Calculations on slip by 1/2[1-10] on (111) in Si (Fd-3m) (in the shuffle set, with 10×10²⁰ free electrons per cm³) with HSE06 on r²SCAN geometries (remark: not checked against measurements; the cell has little or no gap) yield a unstable stacking fault energy (relaxed only along the normal) of 1613 mJ/m². Calculations on 1/2[110](001) slip in Cu₃Pt (Pm-3m, cubic) (interplanar spacing 1.84 Å at the slip plane) with LDA on r²SCAN geometries (remark: not checked against measurements) yield a unstable stacking fault energy (relaxed only along the normal) of 959 mJ/m² and a fault energy after the whole slip (relaxed only along the normal) of -15.6 mJ/m². Calculations on 1/3[-12-10](10-10) slip in ZnS (P6₃mc, hexagonal) (interplanar spacing 2.20 Å at the slip plane) with DFT-r2SCAN (remark: not checked against measurements) yield a unstable stacking fault energy (also relaxed sideways) of 799 mJ/m² and a fraction of the slip at the energy's maximum (also relaxed sideways) of 0.5. With HSE06 on r²SCAN geometries, we obtain for 1/2[1-10](111) slip in InSb (F-43m, cubic) (glide-set slip) (remark: not checked against measurements; the cell has little or no gap) a unstable stacking fault energy (relaxed only along the normal) of 2332 mJ/m². Calculations on 1/3[-12-10](10-10) slip in Ge (P6₃/mmc, hexagonal) (slip plane in the smaller of the interplanar spacings, 1.15 Å) with DFT-r2SCAN (remark: not checked against measurements) yield a unstable stacking fault energy (relaxed only along the normal) of 1952 mJ/m², a fraction of the slip at the energy's maximum (relaxed only along the normal) of 0.5 and a greatest restoring stress (relaxed only along the normal) of 27.59 GPa. With DFT-r2SCAN, we obtain for shear displacement by [100] across the (010) plane in NbAs (I4₁md, tetragonal) (interplanar spacing 1.73 Å at the slip plane) (remark: not checked against measurements) a unstable stacking fault energy (also relaxed sideways) of 2040 mJ/m² and a fraction of the slip at the energy's maximum (also relaxed sideways) of 0.42. Calculations on slip by 1/6[11-2] on (111) in Ru (Fm-3m) (beside an intrinsic fault, as in twinning) with RPBE on r²SCAN geometries (remark: not checked against measurements) yield a unstable stacking fault energy (also relaxed sideways, relative to the perfect crystal) of 182 mJ/m². With LDA on r²SCAN geometries, we obtain for 1/2[110](001) slip in BeTe (F-43m, cubic) (interplanar spacing 1.42 Å at the slip plane) (remark: not checked against measurements) a unstable stacking fault energy (relaxed only along the normal) of 2221 mJ/m².